DFT results

1. Ca$_3$PdIn$_3$Ge$_2$ in P$\bar{6}$2m, hexagonal: r2SCAN Ca 3d contribution to N(E$_F$) in states per eV per Ca atom 0.19, Pd 4d contribution to N(E$_F$) in states per eV per Pd atom 0.056, In 5s contribution to N(E$_F$) in states per eV per In atom 0.046, In 5p contribution to N(E$_F$) in states per eV per In atom 0.27, Ge 4s contribution to N(E$_F$) in states per eV per Ge atom 0.006, Ge 4p contribution to N(E$_F$) in states per eV per Ge atom 0.26
2. La$_6$Co$_2$Ru in C2/m, monoclinic: r2SCAN Ru quadrupolar coupling constant C$_Q$ (absolute value) 51.2 MHz, highest NQR transition frequency for Ru 15.1 MHz
3. YScIr$_2$Ga$_4$ in Amm2, orthorhombic: r2SCAN plasma frequency ω$_p$ 4.66 eV, v$_F$,rms 5.06 ×10⁵ m/s, ρ$_{0λ}$ product 12.3 ×10⁻¹⁶ Ω m², smallest intraband plasma frequency 4.27 eV, largest intraband plasma frequency 5.35 eV, product of resistivity and electron mean free path along the most favourable axis 9.74 ×10⁻¹⁶ Ω m²
4. PbNb$_2$F$_{11}$ in Ibam, orthorhombic: r2SCAN Nb local moment 0.24 μB
5. Sc$_2$Cr$_2$Co$_{15}$ in R$\bar{3}$m, rhombohedral: r2SCAN Sc local moment -0.39 μB
6. Sc$_6$GaP$_2$Se$_3$ in C2/m, monoclinic: r2SCAN bulk modulus K 87 GPa
7. C$_{10}$H$_{12}$BrNO$_3$ in P2$_1$, monoclinic: r²SCAN+rVV10 number of electrons in occupied 2p states per C atom 2.7, carbon 2p band centre (filled states only, valence band top at zero) -5.01 eV, number of electrons in occupied 1s states per H atom 0.7, hydrogen 1s band centre (filled states only, valence band top at zero) -5.41 eV, number of electrons in occupied 2p states per O atom 4.7, oxygen 2p band centre (filled states only, valence band top at zero) -3.34 eV
8. Li$_2$Ag$_2$HgF$_6$ in C2/m, monoclinic: r2SCAN [101] hole mass 1.2 mₑ, m*$_h$,b 25 mₑ